crystal	symmetry	system	method	remark	result
KTl₂AgH₄	Imm2	-	EV93	-	electron effective mass 0.41 electron masses
BeZn₄S₅	R3m	(11-20) surface, 3.7 Å thick film	DFT-HSE06	-	surface energy 0.33 J/m²
K₂H₂MnOF₅	P2₁/m	neutral O vacancy (V(O)), supercell size: 44 atoms, reference: pure elements	DFT-HSE06	not the ground state; doubtful: it includes the strain energy of another functional's geometry	formation energy 3.38 eV
HfTa2Pt2S10	P-1	Cl substituting for S (next to 1 Hf and 2 Ta), 1 in 20	MACE-MPA-0 (machine-learned potential)	doubtful: it includes the strain energy of another functional's geometry	substitution energy -0.55 eV
CaAg₂O₄	I4₁/a	Ag-site Pd (Pd(Ag)), sublattice concentration 1/8	PBEsol+DMFT	-	largest lasting moment of a d shell in the paramagnet 0.797 μB; largest instantaneous moment of a d shell 1.222 μB
In₃NPAs	Cm	P-site O (O(P)) (site 1 of 2), sublattice concentration 1/6	DFT (LDA)	doubtful: it includes the strain energy of another functional's geometry	substitution energy -1.76 eV
MgNi2As	Cmcm	(010) surface, 4.8 Å film	DFT-PBEsol	-	work function 3.98 eV
Ag₇Al	P4/mmm	-	DFT-HSE06	doubtful	density of states within about 0.4 eV of the Fermi level 0.262 states/eV per atom
MoPd₅	Cmmm	-	PET-MAD-S 1.6 (machine-learned potential)	-	shear modulus (Hill average) 67.49 GPa; Young's modulus (Hill average) 179.4 GPa; Poisson's ratio (Hill average) 0.329; longitudinal speed of sound in a polycrystal 4.770 km/s; transverse speed of sound in a polycrystal 2.409 km/s; elastic Debye temperature 326.4 K
TiVRuSn	F-43m	-	DFT-HSE06	doubtful	calculated band gap 0.55 eV
Al₃BN₂P₂	P3m1	neutral O in an interstitial position (Oᵢ), 32-atom supercell	DFT-HSE06	-	density of states within about 0.4 eV of the Fermi level 0.058 states/eV per atom
VGeO₄	I4₁md	(110) surface, 6.6 Å thick film	DFT-HSE06	-	magnetic moment 0.17 μB per atom
Hf₂Ta₃Si₄	P2₁/c	(010) surface, 10.2 Å thick film	DFT-r2SCAN	-	surface energy 2.66 J/m²
Al₃GaSi₂O₁₀	Cm	-	DFT-r2SCAN	-	volume 9.4 Å³ per atom
SrOsO3	C2/m	(001) surface, 8.2 Å film	DFT-PBEsol	-	electron affinity 4.04 eV
BeCdSe₂	Pmc2₁	(110) surface, 13.5 Å thick film	PBEsol+D3(BJ)	-	ionization energy 5.72 eV